Relaxed structures from a DFT study of interstitial H near the interface of Al2O3 on cation-terminated In0.5Ga0.5As(001)

They can include metastable forms and reference structures, such as a clean host or a free molecule. Learned potentials proposed many of the starting structures, and made any amorphous part.

A periodic cell (Al58As48Ga28H3In28O98, net moment 1 μB), relaxed in r2SCAN:
263
Lattice="11.849 0 0 0 11.7451 0 0.4268 0.5867 31.418" pbc="T T T"
In 6.543 5.629 0.019
In 0.479 0.111 0.061
Ga 9.111 3.132 0.1
O 7.896 10.595 0.131
Ga 2.678 3.31 0.241
In 11.447 6.605 0.273
In 6.151 0.063 0.456
Ga 2.929 9.171 0.861
Ga 8.993 9.277 0.852
As 4.403 4.742 1.516
As 7.669 1.81 1.66
As 10.278 4.709 1.661
As 7.555 7.467 1.747
As 1.701 1.667 1.826
As 1.569 7.467 1.83
As 10.569 10.779 1.887
As 4.446 10.63 2.008
In 0.071 3.217 3.123
In 5.945 3.271 3.077
Ga 9.044 0.366 3.227
Ga 3.13 6.084 3.191
Ga 8.908 6.075 3.243
In 6.024 8.964 3.286
In 0.105 9.114 3.318
Ga 3.03 0.35 3.394
As 1.712 4.637 4.632
As 7.662 10.54 4.628
As 4.486 1.799 4.718
As 10.335 1.836 4.719
As 7.548 4.629 4.691
As 4.362 7.592 4.735
As 10.32 7.571 4.676
As 1.711 10.548 4.791
In 6.061 0.245 6.133
In 0.12 6.126 6.118
Ga 8.985 9.074 6.135
In 11.913 0.303 6.169
Ga 3.062 3.22 6.153
Ga 8.946 3.227 6.183
In 6.012 6.139 6.171
Ga 3.054 9.084 6.227
As 7.617 1.726 7.644
As 1.696 1.756 7.623
As 4.412 4.675 7.631
As 10.343 4.688 7.615
As 1.675 7.605 7.639
As 7.615 7.63 7.626
As 10.335 10.535 7.622
As 4.446 10.558 7.639
Ga 3.06 0.282 9.082
Ga 8.984 0.254 9.098
In 6.007 3.202 9.096
In 11.926 3.208 9.093
Ga 3.058 6.146 9.075
Ga 9 6.165 9.083
In 6.017 9.08 9.12
In 11.91 9.059 9.112
As 1.684 4.703 10.524
As 7.61 4.708 10.537
As 1.664 10.566 10.533
As 4.416 1.74 10.566
As 10.348 1.72 10.572
As 4.42 7.581 10.568
As 10.371 7.555 10.617
As 7.633 10.533 10.578
In 6.057 0.302 12.025
Ga 3.027 3.237 11.983
Ga 8.954 3.216 11.976
Ga 8.977 9.034 12.034
Ga 3.014 9.067 11.955
In 11.938 0.253 12.074
In 6.04 6.148 12.078
In 12.003 6.092 12.152
As 4.399 10.519 13.357
As 1.663 1.819 13.473
As 7.62 1.822 13.495
H 0.954 4.712 13.466
As 4.398 4.667 13.484
As 10.309 10.498 13.501
As 10.258 4.644 13.559
As 7.638 7.606 13.579
As 1.682 7.705 13.557
Ga 3.075 0.282 14.744
Ga 8.999 0.316 14.894
Ga 3.044 6.147 14.928
In 5.986 9.162 14.902
In 5.957 3.214 15.007
In 11.957 3.27 15.072
Ga 8.976 6.102 15.094
In 11.803 9.019 15.076
As 1.611 10.724 16.213
As 4.498 1.481 16.331
As 7.468 10.787 16.306
As 4.499 7.583 16.381
As 10.383 1.618 16.482
As 7.625 4.555 16.543
As 1.781 4.737 16.503
As 10.381 7.453 16.687
Ga 2.905 9.075 17.408
Ga 8.764 9.134 17.498
Ga 3.08 2.927 17.628
In 6.409 6.47 17.801
In 0.424 0.511 18.015
Ga 8.888 2.836 18.002
O 1.531 8.026 18.152
In 6.096 0.412 18.281
In 0.504 6.209 18.319
O 7.388 8.183 18.392
O 1.632 2.142 18.582
O 7.868 1.509 18.924
O 4.353 3.346 18.94
H 9.652 3.727 19.016
O 2.832 10.041 19.089
O 8.765 10.185 19.122
O 3.388 6.037 19.51
O 4.351 0.718 19.597
Al 1.374 9.01 19.59
O 5.747 10.268 19.674
O 0.752 4.639 19.769
Al 4.599 4.853 19.784
O 6.088 5.848 19.794
Al 7.241 9.317 19.763
O 11.522 9.352 19.838
O 11.684 11.779 19.95
Al 1.177 2.97 20.071
Al 10.215 10.658 20.126
Al 4.063 10.804 20.144
O 11.813 6.971 20.472
Al 4.402 2.261 20.573
Al 8.043 1.488 20.745
O 11.493 2.515 20.818
O 6.304 2.216 20.896
O 2.29 8.333 20.947
Al 3.126 6.828 20.996
O 9.606 0.505 21.114
O 2.628 2.942 21.086
O 7.224 8.227 21.197
Al 0.49 5.527 21.254
Al 11.034 8.355 21.338
O 4.783 4.037 21.372
Al 6.229 6.729 21.362
O 9.618 9.558 21.413
O 8.597 3.11 21.5
Al 11.456 0.858 21.63
O 3.224 10.628 21.8
Al 10.326 3.297 21.943
Al 6.74 3.702 21.907
O 7.376 11.934 21.915
O 2.156 5.674 21.995
O 4.581 6.942 21.986
O 4.336 1.211 22.168
O 10.99 4.92 22.236
O 1.282 0.932 22.383
Al 3.102 4.088 22.434
O 6.959 5.451 22.359
O 9.926 7.404 22.47
Al 8.525 8.566 22.496
O 0.368 9.06 22.523
Al 2.187 9.258 22.471
Al 6.017 1.098 22.605
Al 9.011 11.5 22.803
Al 2.906 12.116 22.815
O 10.894 11.45 23.029
O 11.043 2.325 23.248
O 6.551 2.706 23.357
Al 10.309 6.04 23.491
O 1.637 3.753 23.605
O 2.912 8.106 23.634
O 4.191 4.755 23.696
O 8.58 9.974 23.671
Al 1.074 2.065 23.79
Al 3.838 6.564 23.802
O 7.635 7.695 23.831
Al 11.836 10.232 23.818
O 8.864 1.175 23.947
Al 7.299 5.996 24.047
O 1.821 10.338 24.07
O 8.98 5.182 24.24
O 6.198 0.465 24.372
O 2.829 1.292 24.356
O 11.786 6.366 24.439
Al 7.358 1.783 24.601
Al 1.214 5.111 24.728
O 5.315 6.813 24.73
Al 10.343 1.677 24.895
Al 8.203 8.943 25.096
Al 2.431 8.986 25.099
O 12.122 1.448 25.231
Al 5.069 4.646 25.24
O 6.829 4.786 25.249
O 11.048 9.556 25.236
O 2.662 5.944 25.252
O 6.381 9.545 25.39
O 9.502 7.564 25.554
Al 8.565 4.141 25.709
Al 11.432 7.771 25.705
O 10.266 3.356 25.78
Al 6.104 11.226 25.848
Al 3.722 1.459 25.881
Al 5.424 8.159 25.893
O 4.659 3.021 25.964
O 7.856 2.52 26.07
O 1.273 8.315 26.215
O 3.757 8.756 26.218
O 9.776 0.495 26.269
O 1.065 4.302 26.308
O 4.598 11.798 26.537
O 8.617 9.698 26.696
Al 10.311 10.504 26.699
Al 0.768 1.044 26.84
O 4.563 5.355 26.903
Al 2.65 5.103 27.019
O 2.423 1.486 27.122
Al 11.447 3.662 27.088
Al 9.404 6.647 27.055
O 11.168 6.562 27.051
O 6.597 7.469 27.081
O 12.123 11.171 27.063
O 6.972 12.047 27.202
O 8.753 5.036 27.256
Al 8.486 1.27 27.364
Al 2.626 8.092 27.598
Al 4.888 3.657 27.735
O 11.576 2.065 27.868
O 1.945 6.448 27.983
Al 7.652 8.832 28.034
Al 5.626 6.327 28.127
O 3.134 3.806 28.208
O 10.843 9.446 28.211
Al 12.135 6.201 28.449
O 4.19 7.554 28.409
O 6.075 9.707 28.44
Al 5.44 12.095 28.353
O 4.942 2.084 28.467
O 8.832 2.656 28.539
O 6.297 4.607 28.475
O 8.885 7.458 28.466
Al 12.232 10.41 28.621
Al 8.042 4.211 28.721
O 11.773 4.49 28.686
O 1.981 9.519 28.691
Al 3.108 1.949 28.757
O 9.258 12.039 28.814
O 3.735 11.895 29.145
Al 10.576 1.409 29.225
Al 5.214 8.56 29.432
Al 10.011 8.469 29.461
O 8.454 9.494 29.522
O 6.208 7.109 29.745
O 11.454 7.179 29.68
O 11.768 11.768 29.72
Al 3.044 10.469 29.765
Al 8.096 11.153 29.789
O 6.54 12.022 29.831
O 1.744 2.127 29.915
Al 0.658 3.531 30.02
O 8.346 4.744 30.435
O 10.911 2.672 30.569
O 4.198 9.375 30.588
H 4.147 3.252 30.689
O 1.507 4.649 31.066
O 10.475 8.809 31.182
O 2.154 10.775 31.249

A periodic cell (Al58As48Ga28H3In28O98, net moment 1 μB), relaxed in r2SCAN:
263
Lattice="11.849 0 0 0 11.7451 0 0.4268 0.5867 31.418" pbc="T T T"
In 6.543 5.636 0.016
In 0.477 0.118 0.059
Ga 9.112 3.141 0.098
O 7.896 10.605 0.128
Ga 2.676 3.318 0.234
In 11.449 6.617 0.271
In 6.153 0.074 0.452
Ga 8.995 9.287 0.848
Ga 2.929 9.18 0.86
As 4.398 4.753 1.507
As 7.67 1.822 1.658
As 10.279 4.721 1.655
As 7.554 7.479 1.739
As 1.7 1.679 1.82
As 1.565 7.481 1.832
As 10.568 10.791 1.885
As 4.446 10.642 2.003
In 0.071 3.23 3.117
In 5.945 3.287 3.068
Ga 9.046 0.38 3.226
Ga 3.126 6.093 3.183
Ga 8.908 6.088 3.232
In 6.027 8.978 3.279
In 0.108 9.135 3.32
Ga 3.031 0.364 3.386
As 1.713 4.646 4.63
As 7.663 10.555 4.623
As 4.491 1.811 4.707
As 10.335 1.854 4.716
As 7.549 4.643 4.679
As 4.358 7.606 4.72
As 10.319 7.587 4.665
As 1.709 10.579 4.793
In 6.066 0.265 6.129
Ga 3.067 3.223 6.143
In 0.108 6.133 6.106
In 6.01 6.155 6.149
Ga 8.99 9.09 6.127
In 11.918 0.344 6.181
Ga 8.944 3.244 6.181
Ga 3.055 9.103 6.208
As 7.62 1.743 7.645
As 1.709 1.789 7.649
As 4.427 4.675 7.613
As 10.344 4.699 7.619
As 1.668 7.623 7.611
As 7.606 7.648 7.604
As 4.45 10.569 7.625
As 10.337 10.561 7.614
Ga 3.107 6.199 9.014
Ga 3.06 0.274 9.074
Ga 8.996 0.281 9.1
In 6.015 3.217 9.108
In 11.962 3.277 9.147
Ga 8.97 6.168 9.053
In 6.041 9.119 9.11
In 11.919 9.086 9.092
As 7.626 4.709 10.55
As 4.457 7.615 10.544
As 1.669 10.564 10.54
As 4.431 1.716 10.557
As 10.361 1.741 10.58
As 10.313 7.61 10.555
As 7.641 10.563 10.583
As 1.88 4.911 10.765
H 2.731 5.834 11.728
In 6.057 0.295 12.043
Ga 3.091 3.151 12.047
Ga 8.978 3.224 12.007
Ga 3.007 9.043 11.959
Ga 8.955 9.05 12.036
In 11.931 0.25 12.071
In 6.041 6.151 12.069
In 11.834 6.189 12.136
As 4.394 10.501 13.361
As 1.652 1.797 13.5
As 7.63 1.816 13.501
As 4.445 4.642 13.512
As 10.318 10.483 13.505
As 10.328 4.621 13.575
As 7.652 7.587 13.581
As 1.656 7.66 13.555
Ga 3.08 12.008 14.76
Ga 8.998 0.296 14.889
Ga 3.052 6.121 14.924
In 5.991 9.142 14.901
In 5.995 3.202 15.043
In 11.942 3.22 15.118
Ga 9.008 6.072 15.084
In 11.816 9.008 15.085
As 1.616 10.71 16.226
As 4.505 1.471 16.337
As 7.465 10.774 16.306
As 4.499 7.564 16.377
As 10.375 1.581 16.5
As 1.776 4.719 16.492
As 7.659 4.55 16.562
As 10.382 7.445 16.689
Ga 2.909 9.057 17.413
Ga 8.764 9.125 17.5
Ga 3.08 2.916 17.627
In 6.417 6.458 17.8
In 0.434 0.492 18.029
Ga 8.896 2.822 18.015
O 1.534 8.009 18.155
In 6.093 0.402 18.285
In 0.496 6.198 18.309
O 7.383 8.178 18.391
O 1.63 2.135 18.584
O 7.865 1.5 18.929
O 4.35 3.341 18.94
H 9.677 3.696 19.031
O 2.83 10.028 19.091
O 8.763 10.179 19.122
O 3.388 6.032 19.509
O 4.345 0.711 19.6
Al 1.37 8.995 19.59
O 5.745 10.264 19.675
O 0.75 4.636 19.765
Al 4.598 4.848 19.784
O 6.088 5.842 19.794
Al 7.238 9.312 19.762
O 11.519 9.347 19.834
O 11.684 11.773 19.961
Al 1.174 2.967 20.07
Al 10.212 10.654 20.128
Al 4.059 10.797 20.146
O 11.813 6.97 20.472
Al 4.398 2.256 20.575
Al 8.039 1.483 20.749
O 11.491 2.512 20.819
O 6.3 2.212 20.898
O 2.288 8.327 20.949
Al 3.125 6.823 20.995
O 9.603 0.502 21.117
O 2.625 2.939 21.086
O 7.223 8.223 21.196
Al 0.489 5.524 21.25
Al 11.032 8.352 21.337
O 4.78 4.034 21.372
Al 6.227 6.725 21.361
O 9.617 9.555 21.414
O 8.593 3.107 21.501
Al 11.453 0.857 21.636
O 3.222 10.625 21.801
Al 10.323 3.295 21.941
Al 6.736 3.699 21.908
O 7.371 11.932 21.918
O 2.154 5.67 21.993
O 4.579 6.939 21.985
O 4.332 1.208 22.172
O 10.989 4.917 22.233
O 1.279 0.93 22.387
Al 3.1 4.086 22.434
O 6.956 5.448 22.358
O 9.923 7.401 22.47
Al 8.523 8.563 22.496
O 0.365 9.06 22.523
Al 2.184 9.255 22.47
Al 6.013 1.096 22.608
Al 9.007 11.499 22.806
Al 2.903 12.111 22.819
O 10.89 11.45 23.033
O 11.04 2.322 23.246
O 6.547 2.705 23.358
Al 10.308 6.037 23.489
O 1.635 3.752 23.605
O 2.909 8.105 23.635
O 4.189 4.755 23.695
O 8.577 9.972 23.671
Al 1.073 2.064 23.791
Al 3.835 6.564 23.801
O 7.632 7.694 23.831
Al 11.834 10.231 23.818
O 8.86 1.175 23.948
Al 7.299 5.995 24.045
O 1.819 10.338 24.069
O 8.978 5.181 24.238
O 6.195 0.465 24.374
O 2.827 1.291 24.358
O 11.783 6.365 24.438
Al 7.354 1.784 24.603
Al 1.212 5.111 24.727
O 5.311 6.812 24.731
Al 10.341 1.677 24.895
Al 8.2 8.943 25.096
Al 2.429 8.986 25.098
O 12.12 1.451 25.232
Al 5.067 4.65 25.24
O 6.828 4.787 25.249
O 11.046 9.556 25.236
O 2.66 5.944 25.252
O 6.378 9.546 25.389
O 9.498 7.565 25.553
Al 8.563 4.142 25.708
Al 11.43 7.771 25.704
O 10.263 3.357 25.778
Al 6.101 11.226 25.849
Al 3.721 1.461 25.882
Al 5.421 8.16 25.892
O 4.657 3.024 25.963
O 7.854 2.522 26.071
O 1.271 8.315 26.214
O 3.754 8.757 26.218
O 9.774 0.496 26.268
O 1.062 4.303 26.308
O 4.596 11.8 26.538
O 8.613 9.7 26.695
Al 10.308 10.505 26.697
Al 0.766 1.047 26.84
O 4.56 5.358 26.904
Al 2.647 5.105 27.019
O 2.421 1.489 27.122
Al 11.444 3.664 27.087
Al 9.401 6.649 27.055
O 11.165 6.565 27.05
O 6.594 7.471 27.081
O 12.121 11.173 27.062
O 6.971 12.049 27.201
O 8.751 5.037 27.255
Al 8.484 1.272 27.363
Al 2.623 8.094 27.598
Al 4.886 3.66 27.735
O 11.574 2.068 27.868
O 1.942 6.45 27.983
Al 7.648 8.835 28.033
Al 5.623 6.33 28.127
O 3.132 3.808 28.207
O 10.839 9.45 28.21
Al 12.132 6.204 28.449
O 4.187 7.557 28.409
O 6.072 9.711 28.438
Al 5.438 12.098 28.352
O 4.94 2.087 28.466
O 8.831 2.659 28.539
O 6.295 4.61 28.475
O 8.883 7.461 28.466
Al 12.229 10.414 28.621
Al 8.04 4.214 28.721
O 11.768 4.493 28.684
O 1.977 9.522 28.69
Al 3.107 1.952 28.756
O 9.256 12.042 28.812
O 3.732 11.899 29.145
Al 10.572 1.414 29.224
Al 5.21 8.565 29.431
Al 10.008 8.474 29.46
O 8.45 9.497 29.522
O 6.207 7.115 29.743
O 11.451 7.184 29.678
O 11.765 11.773 29.719
Al 3.04 10.473 29.763
Al 8.093 11.157 29.786
O 6.538 12.025 29.829
O 1.742 2.132 29.914
Al 0.656 3.536 30.017
O 8.346 4.75 30.433
O 10.909 2.678 30.568
O 4.195 9.38 30.586
H 4.147 3.259 30.684
O 1.505 4.657 31.059
O 10.477 8.82 31.178
O 2.152 10.782 31.248

A periodic cell (Al58As48Ga28H3In28O98, charge +1), relaxed in r2SCAN:
263
Lattice="11.849 0 0 0 11.7451 0 0.4268 0.5867 31.418" pbc="T T T"
In 6.546 5.633 0.011
In 0.478 0.115 0.051
Ga 9.114 3.14 0.096
O 7.895 10.602 0.13
Ga 2.676 3.317 0.231
In 11.449 6.613 0.268
In 6.151 0.072 0.447
Ga 8.996 9.285 0.845
Ga 2.93 9.18 0.855
As 4.4 4.755 1.505
As 7.665 1.821 1.651
As 10.274 4.723 1.656
As 7.553 7.477 1.738
As 1.698 1.675 1.819
As 1.566 7.48 1.823
As 10.568 10.794 1.88
As 4.442 10.646 2
In 0.072 3.233 3.103
In 5.943 3.284 3.059
Ga 9.04 0.383 3.21
Ga 3.127 6.101 3.17
Ga 8.903 6.087 3.232
In 6.021 8.978 3.265
In 0.105 9.13 3.303
Ga 3.028 0.366 3.385
As 1.709 4.66 4.615
As 7.656 10.559 4.608
As 4.483 1.821 4.706
As 10.327 1.861 4.7
As 7.54 4.643 4.682
As 4.352 7.614 4.717
As 10.316 7.591 4.663
As 1.707 10.564 4.783
In 6.061 0.267 6.109
In 11.906 0.332 6.136
Ga 3.061 3.251 6.127
In 0.115 6.144 6.094
In 5.991 6.155 6.141
Ga 8.979 9.097 6.106
Ga 8.943 3.248 6.167
Ga 3.053 9.103 6.21
As 7.609 1.75 7.632
As 1.686 1.797 7.589
As 4.405 4.696 7.628
As 10.341 4.711 7.603
As 1.674 7.616 7.627
As 7.595 7.652 7.586
As 4.443 10.586 7.622
As 10.32 10.574 7.592
Ga 3.06 0.341 9.026
Ga 8.966 6.187 9.03
In 11.908 9.1 9.05
Ga 8.977 0.283 9.077
In 6.012 3.233 9.084
In 11.927 3.23 9.076
Ga 3.047 6.16 9.068
In 6.019 9.104 9.086
As 1.68 4.715 10.548
As 7.619 4.732 10.535
As 4.424 7.601 10.548
As 10.316 7.623 10.531
As 1.647 10.643 10.461
As 4.412 1.769 10.554
As 10.34 1.752 10.56
As 7.619 10.563 10.56
Ga 3.045 9.182 11.824
In 6.053 0.328 12.008
In 11.927 0.286 12.046
Ga 3.014 3.226 11.983
Ga 8.987 3.264 11.987
In 11.873 6.115 11.994
Ga 8.963 9.071 12.006
In 6.066 6.197 12.06
As 1.436 7.937 13.276
As 4.403 10.526 13.345
As 1.662 1.82 13.477
As 7.639 1.835 13.472
As 4.46 4.641 13.466
As 10.295 10.532 13.483
As 10.362 4.655 13.55
As 7.68 7.608 13.571
H 2.428 7.074 14.076
Ga 3.087 0.287 14.74
Ga 8.98 0.322 14.886
In 6.017 9.161 14.864
In 6.007 3.174 15.022
In 11.93 3.198 15.083
Ga 9.031 6.086 15.066
In 11.739 9.094 15.124
Ga 3.373 5.82 15.269
As 1.635 10.721 16.218
As 4.513 1.464 16.336
As 7.461 10.785 16.308
As 4.571 7.601 16.432
As 10.38 1.58 16.502
As 7.676 4.547 16.528
As 1.73 4.666 16.562
As 10.386 7.449 16.696
Ga 2.905 9.058 17.422
Ga 8.77 9.145 17.509
Ga 3.088 2.865 17.667
In 6.496 6.438 17.839
In 0.431 0.48 18.046
Ga 8.903 2.821 18.022
O 1.533 8.018 18.157
In 6.103 0.403 18.31
In 0.487 6.219 18.368
O 7.407 8.186 18.407
O 1.63 2.11 18.609
O 7.873 1.504 18.932
O 4.361 3.337 18.945
H 9.667 3.723 19.024
O 2.837 10.034 19.088
O 8.766 10.201 19.119
O 3.389 6.029 19.507
O 4.345 0.715 19.593
Al 1.375 9.01 19.597
O 5.755 10.274 19.673
O 0.749 4.627 19.779
Al 4.598 4.844 19.795
O 6.094 5.834 19.805
Al 7.252 9.321 19.781
O 11.519 9.34 19.83
O 11.686 11.768 19.971
Al 1.172 2.956 20.091
Al 10.213 10.657 20.14
Al 4.064 10.802 20.154
O 11.805 6.954 20.471
Al 4.405 2.251 20.592
Al 8.04 1.481 20.761
O 11.481 2.51 20.82
O 6.301 2.208 20.899
O 2.286 8.321 20.945
Al 3.125 6.817 20.999
O 9.601 0.497 21.122
O 2.63 2.934 21.093
O 7.219 8.221 21.201
Al 0.485 5.512 21.271
Al 11.028 8.346 21.339
O 4.781 4.028 21.378
Al 6.228 6.722 21.377
O 9.609 9.538 21.4
O 8.592 3.104 21.505
Al 11.447 0.862 21.659
O 3.22 10.616 21.795
Al 6.737 3.693 21.919
O 7.37 11.924 21.919
Al 10.318 3.292 21.953
O 2.153 5.664 21.994
O 4.577 6.931 21.985
O 4.334 1.186 22.171
O 10.983 4.913 22.247
O 1.282 0.927 22.389
Al 3.098 4.082 22.445
O 6.953 5.442 22.368
O 9.927 7.395 22.471
Al 8.524 8.555 22.501
O 0.366 9.055 22.517
Al 2.184 9.247 22.471
Al 6.013 1.081 22.623
Al 9.003 11.498 22.818
Al 2.9 12.097 22.828
O 10.887 11.437 23.032
O 11.04 2.303 23.241
O 6.543 2.693 23.364
Al 10.3 6.039 23.506
O 1.631 3.748 23.606
O 2.91 8.098 23.633
O 4.19 4.747 23.702
O 8.582 9.965 23.67
Al 1.082 2.057 23.801
Al 3.836 6.557 23.816
O 7.636 7.688 23.831
Al 11.835 10.223 23.82
O 8.858 1.175 23.952
Al 7.283 5.995 24.06
O 1.825 10.335 24.061
O 8.969 5.178 24.244
O 6.197 0.455 24.38
O 2.829 1.287 24.36
O 11.786 6.363 24.439
Al 7.351 1.778 24.615
Al 1.212 5.108 24.734
O 5.324 6.81 24.724
Al 10.34 1.672 24.903
Al 8.203 8.937 25.099
Al 2.434 8.982 25.098
O 12.12 1.445 25.235
Al 5.068 4.624 25.245
O 11.049 9.55 25.237
O 6.824 4.773 25.254
O 2.662 5.942 25.252
O 6.383 9.538 25.388
O 9.503 7.557 25.549
Al 8.564 4.137 25.711
Al 11.434 7.768 25.708
O 10.266 3.354 25.775
Al 3.72 1.449 25.89
Al 5.427 8.154 25.894
Al 6.102 11.215 25.856
O 4.659 3.007 25.968
O 7.856 2.517 26.08
O 1.275 8.313 26.212
O 3.759 8.75 26.214
O 9.773 0.491 26.269
O 1.066 4.298 26.31
O 4.594 11.787 26.541
O 8.617 9.693 26.696
Al 10.31 10.5 26.702
Al 0.764 1.042 26.846
O 4.562 5.347 26.901
Al 2.649 5.099 27.025
O 2.419 1.482 27.126
Al 11.445 3.661 27.089
Al 9.404 6.643 27.055
O 11.168 6.56 27.051
O 6.6 7.462 27.078
O 12.12 11.167 27.062
O 6.969 12.044 27.203
O 8.755 5.031 27.257
Al 8.484 1.263 27.368
Al 2.625 8.089 27.598
Al 4.888 3.651 27.741
O 11.572 2.065 27.869
O 1.944 6.446 27.984
Al 7.651 8.826 28.035
Al 5.627 6.322 28.124
O 3.134 3.802 28.211
O 10.84 9.445 28.212
O 4.191 7.55 28.405
O 6.073 9.704 28.433
Al 5.436 12.09 28.355
O 4.941 2.079 28.472
O 8.842 2.651 28.546
O 6.298 4.602 28.476
Al 12.133 6.2 28.45
O 8.885 7.455 28.465
Al 12.229 10.411 28.623
Al 8.044 4.208 28.722
O 11.77 4.49 28.686
O 1.977 9.516 28.689
Al 3.107 1.945 28.76
O 9.254 12.033 28.812
O 3.731 11.894 29.147
Al 10.562 1.417 29.224
Al 5.211 8.559 29.428
Al 10.009 8.468 29.461
O 8.449 9.488 29.526
O 6.21 7.11 29.74
O 11.45 7.178 29.68
O 11.762 11.773 29.717
Al 3.04 10.466 29.76
Al 8.093 11.149 29.788
O 6.537 12.016 29.829
O 1.744 2.131 29.92
Al 0.655 3.534 30.019
O 8.347 4.747 30.434
O 10.909 2.677 30.572
O 4.196 9.375 30.584
H 4.152 3.262 30.687
O 1.502 4.654 31.065
O 10.478 8.816 31.18
O 2.15 10.777 31.245
